polar orthorhombic (Pca21) Hf0.5Zr0.5O2 with La on 6.25% of the cation sites and compensating vacancies on 1.56% of the O sites, (111) film at -2% biaxial strain, one quasi-random Hf15Zr15La2O63 cell, single domain, axis 1 the long one and 3 along the polarization as counted from fluorite / DFT (LDA) (remark: not checked against measurements) / elastic constant C11 412 GPa / elastic constant C22 374 GPa / elastic constant C33 366 GPa / elastic constant C23 135 GPa / elastic constant C13 149 GPa / elastic constant C12 178 GPa
gaseous GeF2(NH2)2⁺, doublet, cation of: diaminodifluorogermane / ωB97X-D3(BJ) / Ge-F distance (center to ligand) 1.690 Å / shortest Ge-N distance (center to ligand) 1.752 Å / longest Ge-N distance (center to ligand) 1.973 Å / F-Ge-F angle 115 degrees / smallest F-Ge-N angle 97 degrees / largest F-Ge-N angle 118 degrees
Si(001) substrate with an Al2O3 overlayer, interface 2, the lower (001) face of Si against Al2O3 / DFT (r2SCAN) (remark: one small model of the interface; the same calculation in HSE06 missed its lab check) / valence band offset (VBM of Si less that of amorphous Al2O3) 2.83 eV / conduction band offset (CBM of amorphous Al2O3 less that of Si) 0.78 eV
gaseous Sn(SiH3)3⁺, cation of: tris(silyl)tin / ωB97M-V//ωB97X-D3(BJ) / ground-state spin multiplicity 1